Calculated properties

We ran PBEsol on Cu substituting for Pt (next to 1 Mg and 11 Pt) in MgPt8 [I4/mmm] (1 in 24) and found that its density of states N(E) averaged over approximately EF ± 0.4 eV is 1.009 states/eV per atom.
We ran HSE12 on Fe₃Co₂NiGe₃ [Amm2] and found that its density of states N(E) averaged over approximately EF ± 0.4 eV is 0.219 states/eV per atom, its spin polarisation near the Fermi level is -18.78 % and its largest atomic spin magnetic moment is 3.126 Bohr magnetons.
We ran PBEsol on a neutral Sc-on-Ru antisite in Sc3RuAl2 [P4/mmm] (24-atom cell, from the pure elements) and found that its E_f is 2.25 eV.
When the (110) face of WFe₂Al [P4/mmm] (thickness t = 4.0 Å) is calculated with EAM (force field), the surface formation energy is 2.01 J/m2.